{"formula": "SnTaS₄", "sg": "P3m1, no. 156", "xc": "r2SCAN", "average DOS within approximately ±0.2 eV of the Fermi level [states/eV per atom]": 0.322}
{"formula": "CuSiSb₂", "sg": "P4/mmm, no. 123", "xc": "rSCAN", "average DOS within approximately ±0.2 eV of the Fermi level [states/eV per atom]": 0.476}
{"formula": "B82 Ni₂In", "xc": "PBEsol", "average DOS within approximately ±0.2 eV of the Fermi level [states/eV per atom]": 0.680}
{"formula": "Pt₂IrAg", "sg": "C2/m, no. 12", "xc": "PW91", "average DOS within approximately ±0.2 eV of the Fermi level [states/eV per atom]": 1.406, "mean Fermi speed [10⁵ m/s]": 2.582}
{"formula": "ZnReS4", "sg": "P2/m", "case": "on the lattice of CrReS4", "xc": "PBEsol", "average DOS within approximately ±0.2 eV of the Fermi level [states/eV per atom]": 0.331}
{"formula": "ScTiCu₂", "sg": "P4/mmm, no. 123", "case": "under biaxial strain of -3.6% in the (001) plane", "xc": "PBEsol", "average DOS within approximately ±0.2 eV of the Fermi level [states/eV per atom]": 1.129, "mean Fermi speed [10⁵ m/s]": 2.480, "near-E_F spin polarization [%]": 13.03, "maximum local spin moment [μ_B]": 0.383, "ΔE vs. the undeformed cell [meV atom⁻¹]": 18.73, "average of the two in-plane principal stresses (tension taken as positive) [GPa]": -4.642}
{"formula": "Li₃Ag", "sg": "Fm-3m, no. 225", "case": "+2.4% biaxial strain in (001), no Poisson relaxation", "xc": "PBE+D3(BJ)", "average DOS within approximately ±0.2 eV of the Fermi level [states/eV per atom]": 0.370, "mean Fermi speed [10⁵ m/s]": 7.553, "ΔE vs. the undeformed cell [meV atom⁻¹]": 3.319, "average of the two in-plane principal stresses (tension taken as positive) [GPa]": 1.404}
{"formula": "Nb₄VC₅", "sg": "R-3m, no. 166", "case": "under biaxial strain of +2% in the (11-20) plane", "xc": "BLYP", "average DOS within approximately ±0.2 eV of the Fermi level [states/eV per atom]": 0.447}
{"formula": "L10 PtZn", "sg": "P4/mmm, no. 123", "case": "P = 3 GPa", "xc": "PBE+SOC", "average DOS within approximately ±0.2 eV of the Fermi level [states/eV per atom]": 0.226, "mean Fermi speed [10⁵ m/s]": 10.74}
{"formula": "L12 YPt₃", "xc": "PBE", "average DOS within approximately ±0.2 eV of the Fermi level [states/eV per atom]": 0.690, "mean Fermi speed [10⁵ m/s]": 3.996}
{"formula": "layered double perovskite BaLaCo₂O₆", "case": "[001], [110] shear strain component = +4.5%", "xc": "PBE", "average DOS within approximately ±0.2 eV of the Fermi level [states/eV per atom]": 0.823, "near-E_F spin polarization [%]": -75.60, "maximum local spin moment [μ_B]": 1.711, "ΔE vs. the undeformed cell [meV atom⁻¹]": 7.318, "τ_shear [GPa]": 4.442}
{"formula": "SiC", "sg": "P6₃/mmc, no. 194", "xc": "LDA", "average DOS within approximately ±0.2 eV of the Fermi level [states/eV per atom]": 0.118}
{"formula": "ZrTi₃N₄", "sg": "R-3m, no. 166", "case": "under biaxial strain of +1.6% in the (0001) plane", "xc": "r2SCAN", "average DOS within approximately ±0.2 eV of the Fermi level [states/eV per atom]": 0.397}
{"formula": "GePbCSn", "sg": "R3m, no. 160", "xc": "PBE", "average DOS within approximately ±0.2 eV of the Fermi level [states/eV per atom]": 0.440}
{"formula": "TaAl", "sg": "R-3m, no. 166", "xc": "PBE", "average DOS within approximately ±0.2 eV of the Fermi level [states/eV per atom]": 0.641}
{"formula": "IrCu₃", "sg": "Pmm2, no. 25", "case": "at the lattice parameters of IrCo₃", "xc": "BLYP", "average DOS within approximately ±0.2 eV of the Fermi level [states/eV per atom]": 0.732, "mean Fermi speed [10⁵ m/s]": 3.708}
{"formula": "AuInAsCl", "sg": "P3m1", "xc": "PBE+D3(BJ)", "average DOS within approximately ±0.2 eV of the Fermi level [states/eV per atom]": 0.446, "mean Fermi speed [10⁵ m/s]": 4.023}
{"formula": "HAsTe₃", "sg": "R-3, no. 148", "xc": "LDA", "average DOS within approximately ±0.2 eV of the Fermi level [states/eV per atom]": 0.463}
{"formula": "TiIrRu₂Si₄", "sg": "Pm, no. 6", "xc": "PBEsol", "average DOS within approximately ±0.2 eV of the Fermi level [states/eV per atom]": 0.419}
{"formula": "Hf₆ReGa₂", "sg": "P-62m, no. 189", "xc": "LDA", "average DOS within approximately ±0.2 eV of the Fermi level [states/eV per atom]": 1.014}
{"formula": "BaPd2PAs", "sg": "P4mm", "xc": "r2SCAN", "average DOS within approximately ±0.2 eV of the Fermi level [states/eV per atom]": 0.258}
{"formula": "Sn₃Si", "sg": "P3m1, no. 156", "xc": "LDA", "remark": "doubtful", "average DOS within approximately ±0.2 eV of the Fermi level [states/eV per atom]": 0.145}
{"formula": "WTiO₄", "sg": "I-4m2, no. 119", "case": "under biaxial strain of +1% in the (001) plane", "xc": "PBEsol+U", "average DOS within approximately ±0.2 eV of the Fermi level [states/eV per atom]": 0.351, "ΔE vs. the undeformed cell [meV atom⁻¹]": 4.514, "average of the two in-plane principal stresses (tension taken as positive) [GPa]": 6.794}
{"formula": "Pb₂TiTaO₆", "sg": "P4/mmm, no. 123", "xc": "PBE+U", "average DOS within approximately ±0.2 eV of the Fermi level [states/eV per atom]": 0.334}